First-principles data

An ordered monolayer of the thiol C8H18S (R-SH → RS* + H*, R = octyl, H* on a surface anion) on adsorbate-free monoclinic ZrO2(-111) surface was studied in r²SCAN+rVV10 on rev-vdW-DF2 geometries (remark: this kind of calculation missed its lab check; at one density or more, protons moved, so the layer isn't quite the equation's product), where its packing density with the lowest energy per molecule (out of 2.25 and 4.51) equals 2.25 molecules/nm².
Within scalar-relativistic r²SCAN, the isolated neutral Zr–Pb diatomic system (lowest electronic state found, unrestricted calculation) is found to have a net number of unpaired spins (1.5 Å apart) of 2, a net number of unpaired spins (1.6 Å apart) of 2, a net number of unpaired spins (1.8 Å apart) of 2, a net number of unpaired spins (2 Å apart) of 2, a net number of unpaired spins (2.4 Å apart) of 4 and a net number of unpaired spins (2.6 Å apart) of 4.
a 4-layer stack of InSe in AbbA BccB AbbA BccB stacking (site order bottom to top, uppercase = anion, symmetric double-gate doping, T_el = 300 K, fixed ions) was studied in r²SCAN+rVV10 (remark: not checked against measurements), where its share of the carriers on layer 3 from the bottom with 1×10¹³ holes per cm² equals 0.34, its share of the carriers on layer 4 from the bottom with 1×10¹³ holes per cm² equals 0.16, its share of the carriers on layer 1 from the bottom with 0.3×10¹³ holes per cm² equals 0.15, its share of the carriers on layer 2 from the bottom with 0.3×10¹³ holes per cm² equals 0.34, its share of the carriers on layer 3 from the bottom with 0.3×10¹³ holes per cm² equals 0.35 and its share of the carriers on layer 4 from the bottom with 0.3×10¹³ holes per cm² equals 0.15.
Within HSE06 on r²SCAN geometries, an In atom (bonded to 5 O at 2.06 to 2.32 Å) in low-density amorphous structure of InGaZnO4 at 5.53 grams per cubic centimetre (no defects, quench #1) (remark: such values missed their lab check, which had only other elements; a learned potential made the glass) is found to have a quadrupole coupling C_Q of ¹¹⁵In of -320 MHz.
Within RPBE on rescaled r²SCAN geometries, a free-standing (110) slab, 1.06 nm thick, of IrAl [No. 221] (5 atomic layers thick, top surface covered by an ordered nitrogen overlayer at 7.9 atoms nm⁻²) is found to have a density of states at the Fermi level (per atom of the conductor) of 0.343 states/(eV atom).
a 6-atom Mo cluster on bare tetragonal W2N(001), of the β-Mo2N type (lowest form found, unreacted with the surface) was studied in RPBE (remark: the same calculation in r2SCAN+rVV10 missed its lab check; rests on an intact structure that is metastable against reacting with the surface; the surface is metastable, as it has a lower form), where its binding energy per atom against isolated adatoms (positive if bound) equals 0.73 eV, its energy to detach one atom as an isolated adatom equals 0.87 eV, its energy per atom relative to the bulk metal equals 1.10 eV, its binding energy per atom against free atoms (positive if bound) equals 4.55 eV, its energy to split into adsorbed clusters of 4 and 2 atoms equals 1.22 eV and its energy to split into adsorbed clusters of 3 and 3 atoms equals 1.61 eV.
Within r²SCAN molecular dynamics, the recoil ejection of SiCl from the surface of (100) silicon substrate, originally bare with buckled dimers in a p(2×2) pattern, that has taken up 6.8 × 10¹⁴ Cl atoms cm⁻² (9.526 eV of recoil energy imparted along the outward normal to the entire SiCl moiety, attached via 3 Si–Si bonds with its Si lying 1.94 Å beneath the topmost atom, 1.18 nm² simulation cell, 0 K, single run) is found to have a force pulling the SiCl back (at 9.72 fs) of 3.42 eV/Å, a force pulling the SiCl back (at 20.2 fs) of 4.70 eV/Å, a force pulling the SiCl back (at 33.85 fs) of 3.85 eV/Å, a force pulling the SiCl back (at 50.62 fs) of 1.79 eV/Å, a force pulling the SiCl back (at 69.29 fs) of 1.45 eV/Å and a force pulling the SiCl back (at 91.63 fs) of 1.03 eV/Å.
polar orthorhombic HfO2 (space group 29) with cation-site Gd at 6.25% and compensating O vacancies on 1.56% of the O sublattice (biaxially strained (0%) (001) film, one Hf30Gd2O63 special quasi-random supercell, monodomain state, direction 1 the long axis and direction 3 the polar axis, with P measured from fluorite) was studied in r²SCAN+rVV10 (remark: not checked against measurements), where its piezoelectric constant e33 equals -1.42 C/m², its piezoelectric constant e31 equals -1.41 C/m², its piezoelectric constant e32 equals -1.44 C/m², its piezoelectric constant e15 equals -0.21 C/m² and its piezoelectric constant e24 equals 0.60 C/m².
The band of the torsion of OH bonded to Si (one mode per cell) at the reacting site before the step O-H* + SiMe2(NMe2)2 → O-SiMe(NMe2)2* + CH4 on a-SiO2 (4.1 OH/nm²) (computational cell 1.5 nm² in area) was studied in r²SCAN+rVV10 (remark: not checked against measurements; one small patch, and a learned potential made the glass; less sure, as it couples to atoms that were held), where its infrared intensity (per cell, field normal to the surface) equals 22 km/mol.
Within rev-vdW-DF2//r²SCAN+rVV10, the reaction [C2H3O2]* + Ru(tmm)(CO)3 → [C2H3O2]Ru(tmm)(CO)2* + CO (Ru(tmm)(CO)3 = tricarbonyl(trimethylenemethane)ruthenium) at a full inhibitor layer of acetic acid (bound by AcOH + OH* → C2H3O2* + H2O; 6.7 per nm²), less one molecule per cell, on amorphous HfO2 surface with an OH density of 6.7 nm⁻² (1.19 nm² of surface per supercell) (remark: not checked against measurements; one patch of a glass that a learned potential made) is found to have a reaction energy (from the separated reactants to the adsorbed products) of 0.65 eV and a reaction energy (from the separated reactants to the separated products) of 0.81 eV.
Within ωB97M-V//ωB97X-D3(BJ), the gas-phase dissociation AsHEt⁺ → AsEt⁺ + H (remark: not checked against measurements) is found to have a dissociation energy at 0 K of 3.38 eV.
the reaction SiN(CH3)2* → N(CH3)2* + Si* on W(110) was studied in r²SCAN+rVV10//rev-vdW-DF2 (remark: not checked against measurements), where its reaction energy (each species adsorbed separately) equals -0.37 eV.
The reaction BCl2* → BCl* + Cl* (decomposition of an adsorbed fragment; the group's Cl moves to a surface Ge atom that is two bonds from its site, and its B atom bonds to a surface Ge atom that is two bonds from its site) at the two atoms of one dimer (Ge-BCl2 and Ge-Cl) on otherwise uncovered germanium (001) surface with 2×1 periodicity (slab model with a 2.56 nm² lateral cell) was studied in transition-state theory on RPBE//r²SCAN+rVV10 (remark: r2SCAN+rVV10 missed its lab check on barriers), where its log10 of the rate constant of crossing the barrier in s⁻¹ (300 °C) equals 1.8, its log10 of the rate constant of crossing the barrier in s⁻¹ (400 °C) equals 3.4 and its log10 of the rate constant of crossing the barrier in s⁻¹ (500 °C) equals 4.6.
V_{Lu} in Al2Lu [No. 227] was studied in RPBE + defect scattering theory (remark: not checked against measurements), where its residual resistivity in the dilute limit equals 26.9 μΩ cm per at.%.
The band of the O-H stretch of hydrogen-bonded OH bonded to three Al (one mode per cell) on amorphous Al2O3 with 7.2 OH per nm² (1.1 nm² cell) was studied in PBEsol (remark: not checked against measurements; one small patch, and a learned potential made the glass), where its infrared intensity (per cell, field normal to the surface) equals 2.5 km/mol.
gaseous NiOF (name: fluorooxonickel) was studied in ωB97M-V//ωB97X-D3(BJ), where its Ni 3d share of the orbital emptied by vertical ionization equals 100 % and its root-mean-square radius of the orbital emptied by vertical ionization equals 0.7 Å.
the surface dissociation step CH3NHCCH* + * → CH3NCCH* + H* on Al/Co-terminated CoAl(110) was studied in r²SCAN+rVV10//rev-vdW-DF2 (remark: the same calculation in rev-vdW-DF2 missed its lab check; the slab's lower magnetic state isn't used), where its activation barrier from the adsorbed reactant equals 0.86 eV and its energy of the transition state relative to the gas-phase reactant equals -2.85 eV.
the C2H6NO⁻ anion in water (singlet; ligand, in any protonation state: ethanolamine) was studied in ωB97M-V/SMD//B3LYP-D4 with no outer waters, where its HOMO energy equals -8.009 eV, its LUMO energy (may be a diffuse state) equals 1.480 eV, its continuum solvation energy equals -327.2 kJ/mol and its dipole moment (about the center of mass) equals 6.58 D.
Within PBEsol, S interstitial at the 1/2⟨110⟩ edge dislocation in iridium [No. 225] (slip vector 1/2⟨110⟩ on (111), line sense along ⟨112⟩, one defect per 9.4 Å of dislocation length) is found to have a distance from S to its nearest atom (at the core) of 2.25 Å, a Löwdin charge of S (at the core) of 0.18 e, a distance of its best site from the core's centre of 1.2 Å and an excess Voronoi volume of its best site in the clean core of 4.7 %.
Within r2SCAN, tin-doped SiGe (F-43m) with a dopant concentration of 2.2×10²⁰ atoms/cm³ (0.926% of the silicon replaced) (ordered alloy supercell, periodic charge-neutral doping, pristine r2SCAN lattice constants, SOC not included) (remark: not checked against measurements) is found to have a shift of the valence band edge on doping (aligned at the host's cores) of 0.009 eV, a spectral weight kept by the valence band edge of 99 %, a share of the valence band edge on Sn of 1.0 %, a shift of the conduction band edge on doping (aligned at the host's cores) of 0.001 eV, a spectral weight kept by the conduction band edge of 100 % and a share of the conduction band edge on Sn of 0.6 %.
A full inhibitor layer of diethyl sulfide (bound by Et2S → C2H5S* + C2H5*) on bare TiN(100) (1.78 nm² cell, 2.2 molecules per nm²) was studied in RPBE//r²SCAN+rVV10 (remark: r2SCAN+rVV10 missed its lab check on layers' densities and losses), where its mean reaction energy per molecule equals 0.30 eV and its reaction energy of putting back the most weakly held molecule equals 0.80 eV.
Within ωB97M-V/C-PCM//B3LYP-D4, Si–N bond cleavage by F⁻ in the silicon nitride cluster model Si(OH)2F-NHSiH3 in aqueous solution (3 additional explicit water molecules, 1 M etchant, associative mechanism) (remark: this method missed its lab check; in ωB97M-V/SMD it lies below a neighboring minimum, so is no barrier from that side) is found to have a Gibbs energy of the third transition state relative to the separated reactants (H transfer, 25 °C) of 42.8 kJ/mol and a Gibbs energy of the fourth transition state relative to the separated reactants (Si-N breaks, 25 °C) of 30.3 kJ/mol.
the gas-phase reaction ZrBr4 + H2O → ZrBr3(OH) + HBr was studied in transition-state theory on CCSD(T)//PBE0-D3(BJ) (remark: not checked against measurements; the barrier from the reactants' complex may be much higher), where its log10 of the rate per molecule in s⁻¹ under 100 Pa of the co-reactant (200 °C) equals 0.6, its log10 of the rate per molecule in s⁻¹ under 100 Pa of the co-reactant (300 °C) equals 1.2 and its log10 of the rate per molecule in s⁻¹ under 100 Pa of the co-reactant (400 °C) equals 1.6.
The reaction aniline → NHPh* + H* (by N-H scission) on clean (10-10) surface of ruthenium (surface cell area 0.92 nm², p = 10 Pa) was studied in transition-state theory on r²SCAN+rVV10 (remark: this method missed its lab check on sticking probabilities; its electronic state is in doubt; r2SCAN+rVV10's magnetism here may be an artefact; with estimated vibrations), where its log10 of the net rate per site in s⁻¹, ignoring competing reactions (150 °C) equals 3.5, its log10 of the net rate per site in s⁻¹, ignoring competing reactions (250 °C) equals 4.3, its log10 of the net rate per site in s⁻¹, ignoring competing reactions (350 °C) equals 4.3 and its log10 of the net rate per site in s⁻¹, ignoring competing reactions (450 °C) equals 4.3.